Simulation summary

- A15 trimolybdenum silicide, Si-site Nb (Nb_Si), 12.5% Nb substitution: DFT-PBEsol density of electronic states g(E) within roughly 0.4 eV on either side of the Fermi level 0.556 states/eV per atom
- Ta₃Mo₃C₄ [P4mm, #99], neutral Ta monovacancy (V_Ta) (site 2 of 3), 40-atom simulation cell: hybrid DFT (HSE06) density of electronic states g(E) within roughly 0.4 eV on either side of the Fermi level 0.359 states/eV per atom
- CaLa₃Se₄ [Cmmm, #65]: DFT (LDA) density of electronic states g(E) within roughly 0.4 eV on either side of the Fermi level 0.549 states/eV per atom
- Be₁₂Pd [I4/mmm, #139], neutral Be monovacancy (V_Be) (site 2 of 3), 52-atom simulation cell: r²SCAN+SOC density of electronic states g(E) within roughly 0.4 eV on either side of the Fermi level 0.147 states/eV per atom
- Y₂PtSi₃ [Fmmm, #69]: hybrid DFT (HSE06) density of electronic states g(E) within roughly 0.4 eV on either side of the Fermi level 0.296 states/eV per atom
- YMnCrSi2 [I-4m2], neutral Y-on-Cr antisite, 25-atom cell: DFT-PBEsol density of electronic states g(E) within roughly 0.4 eV on either side of the Fermi level 0.833 states/eV per atom, spin polarisation of the electronic states near the Fermi level -18.02 %, total magnetic moment per cell 1.348 μB, maximum site-projected spin moment 2.041 μB
- Ca₂CuN₂ [I4/mmm, #139], Cu-site Cd (Cd_Cu), 1/9 substitution: optB88-vdW density of electronic states g(E) within roughly 0.4 eV on either side of the Fermi level 0.578 states/eV per atom
- Hf₂TiN₂ [C2/m, #12]: DFT (LDA) density of electronic states g(E) within roughly 0.4 eV on either side of the Fermi level 0.454 states/eV per atom
- La2Rh2Au [P4/mbm], neutral La interstitial, 30-atom cell: DFT (r2SCAN) density of electronic states g(E) within roughly 0.4 eV on either side of the Fermi level 0.571 states/eV per atom
- MgIr2 [P63/mmc], neutral Ir vacancy (6-fold site), 36-atom cell: optPBE-vdW density of electronic states g(E) within roughly 0.4 eV on either side of the Fermi level 0.784 states/eV per atom
- Ba₂Ag₄InSn₃ [C222, #21], Sn-site Ge (Ge_Sn) (5-fold site), 1/9 substitution: DFT-PBEsol density of electronic states g(E) within roughly 0.4 eV on either side of the Fermi level 0.498 states/eV per atom
- MoAl4 [Cm]: GAM density of electronic states g(E) within roughly 0.4 eV on either side of the Fermi level 0.386 states/eV per atom
- Mo3RuN4 [P-6m2], Mn substituting for Mo (site 4 of 4), 16.7% Mn: DFT (LDA) density of electronic states g(E) within roughly 0.4 eV on either side of the Fermi level 0.601 states/eV per atom, spin polarisation of the electronic states near the Fermi level 9.58 %, total magnetic moment per cell 2.084 μB, maximum site-projected spin moment 1.995 μB
- Nb₅Ge [Cmmm, #65], neutral Nb monovacancy (V_Nb) (site 2 of 3), 24-atom simulation cell: vdW-DF3-opt1 density of electronic states g(E) within roughly 0.4 eV on either side of the Fermi level 0.950 states/eV per atom
- Y₇Rh₃ [P6₃mc, #186], Y-site Lu (Lu_Y) (site 1 of 3), 1/28 substitution: r²SCAN+SOC density of electronic states g(E) within roughly 0.4 eV on either side of the Fermi level 1.009 states/eV per atom
- Hf3GaC [Cmcm]: DFT (LDA) density of electronic states g(E) within roughly 0.4 eV on either side of the Fermi level 0.575 states/eV per atom